First-principles data

r2SCAN+rVV10 run on (100) silicon with a 2×1 dimer reconstruction and every dimer atom singly H-terminated, etch step (*Si)SiBr3 + HBr(g) → *SiH + SiBr4(g) (HBr breaking the last Si-Si back bond; once the site has reacted with 2 HBr), cell area 1.18 nm² (remark: may include the relief of strain in an etched pit) finished: outward dipole difference per cell, μ_final − μ_initial, between the surfaces after and before the step, with any gaseous product desorbed = 0.18 e Å
r2SCAN+rVV10 run on (0001) surface of β-Si3N4 terminated by NH2 (6.0 nm⁻²) and NH (6.0 nm⁻²), etch step (*N)SnF3 + HF(g) + H2O(g) → *NH + H2O(g) + SnF4(g) (HF breaking the last Sn-N back bond, with H2O as the proton's relay; once the site has reacted with 2 HF; Sn in place of the reacting Si atom; the site also has a dative bond to *NH; the site also has a dative bond to *NH2), cell area 1.50 nm² finished: outward dipole difference per cell, μ_final − μ_initial, between the surfaces after and before the step, with any gaseous product desorbed = 0.67 e Å
r2SCAN+rVV10 run on non-crystalline SiO2 bearing 4.1 fluorine atoms per nm², etch step (*O)SiF3 + HCl(g) → *OH + SiClF3(g) (HCl breaking the last Si-O back bond; once the site has reacted with 1 HF), four-coordinate Si site, Si-F = 1.56/1.57/1.57 Å and Si-O = 1.61 Å in the initial state, 1.61 Å bond dissociates, 1.45 nm² periodic cell (remark: one patch of a glass that a learned potential made; one site of one small amorphous model; the surface is metastable, as it has a lower form) finished: change in surface-normal dipole per cell at the TS vs. the pre-reaction surface (outward positive) = -0.13 e Å, outward dipole difference per cell, μ_final − μ_initial, between the surfaces after and before the step, with any gaseous product desorbed = -0.12 e Å